## anatase TiO2 in I41/amd, N on O's site, charge 0, spin 1/2, about C2v symmetry, nucleus: O with 3 Ti at 1.92 to 1.99 Å, 3.12 Å from the atom with the most spin, mean of 2 alike
PBEsol on HSE06 geometries results
remark: this charge is never the stable one
¹⁷O A$_{iso}$: -0.55 MHz
A$_{dip}$(¹⁷O) (A∥ = A$_{iso}$ + 2A_dip): -1.96 MHz
Voronoi atomic spin population ρ: 0.013 electrons

## ferroelectric orthorhombic HfO$_2$, substitutional C on the O site, charge -1, spin 1/2, on the O site with 4 Hf at a mean 2.18 Å, about C1 symmetry, nucleus: O with 3 Hf at 2.09 to 2.12 Å, 4.26 Å from the atom with the most spin
DD-PBE0 on HSE06 geometries results
remark: the electron may be partly the host's own
¹⁷O A$_{iso}$: -9.72 MHz
A$_{dip}$(¹⁷O) (A∥ = A$_{iso}$ + 2A_dip): -2.71 MHz
¹⁷O quadrupolar coupling constant C$_Q$: 1.84 MHz
Voronoi atomic spin population ρ: 0.015 electrons

## α-quartz SiO$_2$, Pt at an interstitial site, charge -1, spin 1/2, about C1 symmetry, nucleus: O with 2 Si at 1.60 to 1.63 Å, 3.17 Å from the atom with the most spin
DD-PBE0 on HSE06 geometries results
remark: this charge is never the stable one
¹⁷O A$_{iso}$: -14.7 MHz
A$_{dip}$(¹⁷O) (A∥ = A$_{iso}$ + 2A_dip): -2.24 MHz
¹⁷O quadrupolar coupling constant C$_Q$: -5.70 MHz
Voronoi atomic spin population ρ: 0.021 electrons

## theta-Al$_2$O$_3$, vacant Al site, charge 0, spin 3/2, on the Al site with 4 O at a mean 1.77 Å, about C2 symmetry, nucleus: O with 4 Al at 1.81 to 2.03 Å, 2.63 Å from the atom with the most spin, mean of 4 alike
r²SCAN on HSE06 geometries results
remark: the ground state is unsure; in a test radical the isotropic part was over 25% off the all-electron value
¹⁷O A$_{iso}$: -2.66 MHz
A$_{dip}$(¹⁷O) (A∥ = A$_{iso}$ + 2A_dip): -2.15 MHz

## beta-Ga2O3 in C2/m, Cu on Ga's site, charge -1, spin 1/2, on the Ga site with 6 O at a mean 2.00 Å, about C1 symmetry, nucleus: O with 3 Ga at 1.83 to 2.01 Å and 1 Cu at 2.25 Å, 2.25 Å from the atom with the most spin
r²SCAN on HSE06 geometries results
remark: in a test radical the isotropic part was over 25% off the all-electron value
¹⁷O A$_{iso}$: -5.80 MHz
A$_{dip}$(¹⁷O) (A∥ = A$_{iso}$ + 2A_dip): -3.44 MHz

## InGaZnO4 in P2/m, vacancy of Zn next to a vacancy of Zn, Ga and Zn ordered in rows, charge -1, spin 1/2, about C1 symmetry, nucleus: O with 1 O at 1.31 Å and 1 In at 2.27 Å, part of the defect and with the most spin
HSE06 results
¹⁷O A$_{iso}$: -45.3 MHz
A$_{dip}$(¹⁷O) (A∥ = A$_{iso}$ + 2A_dip): -87.9 MHz
¹⁷O quadrupolar coupling constant C$_Q$: 15.3 MHz
nuclear quadrupole coupling asymmetry η: 0.87
Voronoi atomic spin population ρ: 0.508 electrons
site-projected net spin of s character (PAW sphere): 0.009 electrons

## ZnO, substitutional C on the O site, charge +1, spin 3/2, about C3v symmetry, nucleus: O with 4 Zn at 1.93 to 2.00 Å, 3.22 Å from the atom with the most spin, mean of 9 alike
HSE06 results
remark: this charge is never the stable one
¹⁷O A$_{iso}$: -3.51 MHz
A$_{dip}$(¹⁷O) (A∥ = A$_{iso}$ + 2A_dip): -2.63 MHz
¹⁷O quadrupolar coupling constant C$_Q$: -0.65 MHz
nuclear quadrupole coupling asymmetry η: 0.50
Voronoi atomic spin population ρ: 0.041 electrons
site-projected net spin of s character (PAW sphere): 0.002 electrons

## MgO in Fm-3m, interstitial H next to interstitial H, charge -1, spin 1/2, about D2h symmetry, nucleus: O with 4 Mg at 1.90 to 2.04 Å and 2 H at 2.02 Å, 2.02 Å from the atom with the most spin, mean of 2 alike
r²SCAN on HSE06 geometries results
remark: this charge is never the stable one; in a test radical the isotropic part was over 25% off the all-electron value
¹⁷O A$_{iso}$: 1.73 MHz
A$_{dip}$(¹⁷O) (A∥ = A$_{iso}$ + 2A_dip): -6.22 MHz

## 4H-SiC, pair made of a vacant C site and substitutional O on the C site, 4H polytype, charge -1, spin 1/2, on the hexagonal site of C and the quasi-cubic site of C, about Cs symmetry, nucleus: O with 3 Si at 1.81 to 1.85 Å, part of the defect, 2.83 Å from the atom with the most spin
DD-PBE0 on HSE06 geometries results
¹⁷O A$_{iso}$: -73.6 MHz
A$_{dip}$(¹⁷O) (A∥ = A$_{iso}$ + 2A_dip): -1.38 MHz
¹⁷O quadrupolar coupling constant C$_Q$: 6.65 MHz
Voronoi atomic spin population ρ: 0.030 electrons